{"compound": "CrBe2F7", "space_group": "P63/mmc, hexagonal", "method": "r²SCAN+U", "volumetric mass density [g/cm³]": 2.27, "signed distance to the hull of all other phases (positive above) [meV/atom]": 30}
{"compound": "CuHf2Mg2P4", "space_group": "P-6m2, hexagonal", "method": "r2SCAN", "volumetric mass density [g/cm³]": 6.22, "signed distance to the hull of all other phases (positive above) [meV/atom]": 58, "cohesive energy per atom [eV atom⁻¹]": 4.66, "electronic DOS g(E_F) [per eV per atom]": 0.27}
{"compound": "Sc3MgAu2In3", "space_group": "P-62m", "system": "no spin", "method": "r2SCAN", "volumetric mass density [g/cm³]": 7.99, "cohesive energy per atom [eV atom⁻¹]": 3.68, "electronic DOS g(E_F) [per eV per atom]": 0.571}
{"compound": "CrCsCl3", "space_group": "I4/mmm, tetragonal", "method": "r2SCAN", "volumetric mass density [g/cm³]": 1.21, "signed distance to the hull of all other phases (positive above) [meV/atom]": 329, "cohesive energy per atom [eV atom⁻¹]": 3.10}
{"compound": "NiAs-type AlP", "space_group": "P63/mmc, hexagonal", "method": "r2SCAN", "volumetric mass density [g/cm³]": 3.01, "signed distance to the hull of all other phases (positive above) [meV/atom]": 309, "cohesive energy per atom [eV atom⁻¹]": 3.93, "electronic DOS g(E_F) [per eV per atom]": 0.10, "expt.": "AlP (sphalerite, F-43m): cohesive energy 186.85 kcal/mol (heat of atomization from formation and evaporation heats); AlP (zincblende, F-43m): density 2.42 g/cm³ (298 K)"}
{"compound": "Cd2PtCaSr4", "space_group": "Fmmm, orthorhombic", "method": "r2SCAN", "volumetric mass density [g/cm³]": 4.81, "signed distance to the hull of all other phases (positive above) [meV/atom]": 29, "cohesive energy per atom [eV atom⁻¹]": 2.58, "electronic DOS g(E_F) [per eV per atom]": 0.70}
{"compound": "CaF2·6H2O", "space_group": "R-3", "method": "r²SCAN+D3", "volumetric mass density [g/cm³]": 1.93, "signed distance to the hull of all other phases (positive above) [meV/atom]": 24}
{"compound": "CrSrSiO4", "space_group": "C2/c, monoclinic", "method": "r2SCAN", "volumetric mass density [g/cm³]": 4.08, "signed distance to the hull of all other phases (positive above) [meV/atom]": 87, "cohesive energy per atom [eV atom⁻¹]": 5.87}
{"compound": "Ruddlesden-Popper TiSr2O4", "space_group": "I4/mmm, tetragonal", "method": "PBE", "volumetric mass density [g/cm³]": 4.90, "signed distance to the hull of all other phases (positive above) [meV/atom]": 6, "cohesive energy per atom [eV atom⁻¹]": 6.05, "expt.": "density 4.7 g/cm³"}
{"compound": "Hf2Fe3Co3B4", "space_group": "P6/mmm", "method": "r2SCAN", "volumetric mass density [g/cm³]": 10.00, "signed distance to the hull of all other phases (positive above) [meV/atom]": 238, "cohesive energy per atom [eV atom⁻¹]": 5.88, "electronic DOS g(E_F) [per eV per atom]": 0.46}
{"compound": "NaPO3", "space_group": "C2/c", "method": "r2SCAN", "volumetric mass density [g/cm³]": 2.86, "signed distance to the hull of all other phases (positive above) [meV/atom]": 17, "cohesive energy per atom [eV atom⁻¹]": 4.99, "expt.": "NaPO3 (amorphous): density 2.476 g/cm³"}
{"compound": "CoNbGe", "space_group": "Pnma, orthorhombic", "method": "PBE", "volumetric mass density [g/cm³]": 8.74, "signed distance to the hull of all other phases (positive above) [meV/atom]": 51, "cohesive energy per atom [eV atom⁻¹]": 5.72, "electronic DOS g(E_F) [per eV per atom]": 0.31}